HSE gives BaCuPS4 in I-4 a formation energy from the elements of -0.94 eV/atom.
GGA-PBEsol predicts that ScHfZr6 in P-6m2 has a density of states within about 0.2 eV of the Fermi energy of 0.730 states/eV per atom.
LDA gives CaGe2S3 in I4/mmm an average volume per atom of 19.7 Å3/atom.
HSE gives Li2Nb6O30Ti7 in P3 (-4.5% [1-100] uniaxial strain) a calculated band gap E_g of 4.04 eV.
r²SCAN predicts that AgAuCdS4Si in I-4 has a calculated band gap E_g of 0.98 eV.
r²SCAN predicts that CoMo in R-3m (remark: not the ground state) has a density of states within about 0.2 eV of the Fermi energy of 0.821 states/eV per atom, an avg. Fermi velocity v_F of 5.075 10⁵ m/s, a near-E_F spin polarization of -2.98 % and a largest local spin magnetic moment μ_spin of 1.701 μB.
DD-r2SCANH predicts that C10H4N2S2 in P-1 (+0.5% equibiaxial strain in (010)) has a calculated direct gap E_g,dir of 4.059 eV.
r²SCAN predicts that HfNbO4 in P-421m has a density of states within about 0.4 eV of the Fermi energy of 0.559 states/eV per atom.
GGA-PBEsol gives Cu2SeY2 in P-6m2 a density of states within about 0.2 eV of the Fermi energy of 0.590 states/eV per atom.
r²SCAN gives SnTaW2 in Ama2 an average volume per atom of 17.2 Å3/atom.
LAK gives PbSO3 in P21/m a CBM effective mass of 0.69 m0.
MS-PBEl gives As2Ba2Ca2O in I4/mmm (remark: doubtful: it includes the strain energy of another functional's geometry) a formation energy from the elements of -1.74 eV/atom.
HSE gives Ir2Nb3Zr3 in Pmm2 (lattice fixed to that of Ti3Nb3Ir2) a calculated band gap E_g of 0.00 eV.
MACE-MPA-0+D3(BJ) (machine-learned potential) predicts that Cl6GdIn in C2/c has an average volume per atom of 29.0 Å3/atom.
HSE gives CaCd2S3 in C2/m a formation energy from the elements of -1.20 eV/atom.
r2SCAN-L gives Ag2AlBSe4 in I-4 an average volume per atom of 22.0 Å3/atom.